Calculations on a Cr_B center in zinc-blende BN (charge +1, 2 unpaired electrons) with r2SCAN meta-GGA yield a distance from Cr to N (the 4 nearest N) of 1.77 Å and a stretching force constant between Cr and N (the 4 nearest N) of 24.5 eV/Å².